First-principles data

formula; space group; system; observed; theory; remark; result
YPd₅Al₄ intermetallic; P4/mmm; under uniaxial strain of +1.5% in the [100] direction; -; PBEsol; doubtful: the k-mesh, or the interpolation on it, may be too coarse; "energy relative to the unstrained cell 1.174 meV/atom; uniaxial stress, positive in tension 1.529 GPa"
lead beryllium zinc selenide (PbBeZn₂Se₄); P3m1; -; -; SCAN; -; mean electron effective mass 1.14 electron masses
H8NC3Cl; P21/c; -; -; PBEsol+D3; -; calculated band gap 5.80 eV
sodium cadmium arsenide (Na₄CdAs₂); R3̄m; -; -; evGW0@r2SCAN; -; calculated band gap 1.39 eV
potassium ruthenium oxide (KRuO₃); P2₁/m; -; -; r2SCAN; -; formation energy -1.38 eV per atom
strontium manganese gallium silicide (Sr₂Mn₄GaSi₃); Amm2; -; -; r2SCAN; -; "density of states within about 0.2 eV of the Fermi level 0.502 states/eV per atom; spin polarisation near the Fermi level -32.16 %; largest spin moment on one atom 2.628 μB"
α-Sb₂Te₃; -; -; -; HSE06+D3; -; calculated smallest direct gap 0.373 eV
lanthanum scandium aluminum oxide (LaScAl₂O₆); P3̄m1; ε = +1.5% along [112̄0], all other strain components zero; -; G0W0+BSE; -; "reflectance at 589 nm 11.97 %; refractive index at 589 nm 2.058"
AlCs₂FH₄; P4/mmm; -; -; r2SCAN; -; calculated smallest direct gap 2.885 eV
LaAuSi; P63mc; -; -; SevenNet-l3i5 (machine-learned potential); doubtful; "elastic constant C44 29.01 GPa; Poisson's ratio (Hill average) 0.337; longitudinal speed of sound in a polycrystal 3.800 km/s; transverse speed of sound in a polycrystal 1.884 km/s; elastic Debye temperature 219.3 K"
α-O₂Te; -; -; refractive index 2.35; optPBE-vdW; -; "onset of strong absorption (10 per μm) 3.511 eV; reflectance at 589 nm 18.23 %; refractive index at 589 nm 2.490; extinction coefficient at 589 nm 0.000; refractive index at 193 nm 2.024; extinction coefficient at 193 nm 1.232"
manganese cobalt carbide (MnCoC₂); Pm; -; -; r2SCAN; -; "density 6.742 g/cm³; mean distance to the nearest neighbour 1.734 Å; lattice constant a 3.706 Å; lattice constant b 2.566 Å; lattice constant c 3.784 Å; β of the conventional cell 109.3 °"
zinc chromium aluminum oxide (Zn₂CrAl₃O₈); R3̄m; -; -; r2SCAN; -; mean electron effective mass 1.11 electron masses
Rh₃Co intermetallic; P6₃/mmc; -; -; PET-OMat-S (machine-learned potential); -; "shear modulus (Hill average) 95.43 GPa; Young's modulus (Hill average) 249.5 GPa; elastic constant C11 355.3 GPa; elastic constant C12 138.9 GPa; elastic constant C13 142.4 GPa; elastic constant C33 385.1 GPa"
Mg₄CuGa intermetallic; I422; external pressure of 4 GPa; -; r2SCAN; -; calculated band gap 0.00 eV
LaCdIn₂Al₄ intermetallic; P4/mmm; ε = +3% along [110], all other strain components zero; -; r2SCAN; -; "density of states within about 0.2 eV of the Fermi level 0.347 states/eV per atom; energy relative to the unstrained cell 4.522 meV/atom; uniaxial stress, positive in tension 2.022 GPa"
Ba₂PtNi₃ intermetallic; R3̄m; under uniaxial strain of -2% in the [0001] direction; -; r2SCAN; -; "density of states within about 0.2 eV of the Fermi level 0.428 states/eV per atom; energy relative to the unstrained cell 1.737 meV/atom; uniaxial stress, positive in tension -1.559 GPa"
magnesium tantalum oxide (Mg₃TaO₄); Cmmm; lattice fixed to that of Mg₃VO₄; -; TASK; -; density of states within about 0.4 eV of the Fermi level 0.270 states/eV per atom
Al₄CN₃Ti₈; P3̄m1; -; -; optB86b-vdW; -; density of states within about 0.4 eV of the Fermi level 0.446 states/eV per atom
lithium barium bismuth oxide (LiBa₄Bi₃O₁₂); Im3̄m; under uniaxial strain of +1% in the [111] direction; -; MS0; -; calculated smallest direct gap 1.146 eV
Zr₂Ta₃Cr intermetallic; R3̄m; -; -; r2SCAN; -; "density 11.38 g/cm³; mean distance to the nearest neighbour 2.753 Å; lattice constant a 5.666 Å; lattice constant c 12.24 Å; mean distance from the Ta site to its 12 nearest neighbours 2.959 Å"
CoPd₄ intermetallic; I4/mmm; all spins aligned parallel; -; BEEF-vdW; -; "density of states within about 0.4 eV of the Fermi level 1.278 states/eV per atom; spin polarisation near the Fermi level -37.44 %; largest spin moment on one atom 2.028 μB"
NiAu8; I4/mmm; +1% uniaxial strain along [100]; -; PET-OMat-S (machine-learned potential); -; volume 17.2 Å³ per atom
Ti2Ag; Cmcm; -; -; HSE06; doubtful: it includes the strain energy of another functional's geometry; energy relative to the I4/mmm order 140.8 meV/atom